Computed values

compound  space group  case  theory  remark  result  measured
CoFeGa  P6_3/mmc  -  LDA  -  magnetic moment per atom 1.05 μ_B/atom  -
CoGaRuTa  F-43m  (111)-plane biaxial strain: +2%  LDA  -  average DOS within approximately ±0.2 eV of the Fermi level 0.698 states/eV per atom; average electron speed at the Fermi level 2.499 10⁵ m/s; spin polarisation of the electronic states near the Fermi level 25.21 %; maximum local spin moment 0.608 μB; magnetocrystalline anisotropy energy (positive for an easy axis) 0.009 meV per atom; MCA energy density (+ easy axis, − easy plane) 0.108 MJ/m³  -
Co3FeMnNi3  C2/m  -  vdW-DF2  -  theoretical band-gap energy 0.00 eV  -
NiIr2Se4  C2/m  -  optB88-vdW  -  average DOS within approximately ±0.2 eV of the Fermi level 0.772 states/eV per atom  -
Li2SnTe3  Cm  Cm-type ordering  SCAN  doubtful: it includes the strain energy of another functional's geometry  energy relative to the Imm2 ordering 77.19 meV per atom  -
ordered SnSe0.5Te0.5  -  freestanding sheet, -2.4% in-plane biaxial strain  HSE12  -  conduction band minimum below the vacuum level 3.40 eV  -
Cd2SnSiAs4  Ama2  -  PBEsol  -  energy relative to the I-4 ordering 32.76 meV per atom  -
SrPdH6  R-3m  -  HSE06+BSE  -  median ħω of optical transitions 4.630 eV  -
AlMn  Pm-3m  under uniaxial strain of +1.5% in the [111] direction, other dimensions fixed  r2SCAN  -  average DOS within approximately ±0.2 eV of the Fermi level 0.507 states/eV per atom; average electron speed at the Fermi level 5.671 10⁵ m/s; spin polarisation of the electronic states near the Fermi level -37.35 %; maximum local spin moment 3.212 μB  unstrained AlMn (τ, P4/mmm): ordered moment 1.94 μB (for Mn)
Ru2Y3Zn4  C2/m  -  PBEsol  -  bulk modulus B_0 85 GPa  -
BaNiO6SbSr  F-43m  under biaxial strain of +2% in the (001) plane, other dimensions fixed  PET-MAD-S 1.6 (machine-learned potential)  -  total energy per atom referenced to zero strain 10.09 meV per atom; mean in-plane stress (negative in compression) 6.114 GPa  -
CrHf3N6Zr2  P2/m  +2% axial strain in the [100] direction  PET-OMat-S (machine-learned potential)  -  total energy per atom referenced to zero strain 3.850 meV per atom; uniaxial stress (+ tensile, − compressive) 5.542 GPa  -
Nb5Pd  Cmmm  -  optPBE-vdW  -  E_form -0.10 eV per atom  -
Ga5InPSb5  P3m1  -  SCAN  doubtful: it includes the strain energy of another functional's geometry  E_form -0.14 eV per atom  -
Nb2Se5  Pmma  -  LDA  doubtful: it includes the strain energy of another functional's geometry  E_form -0.36 eV per atom  -
Ga3Al3Sb2PAs3  Cm  -  PBEsol0  -  theoretical direct band gap 2.445 eV  -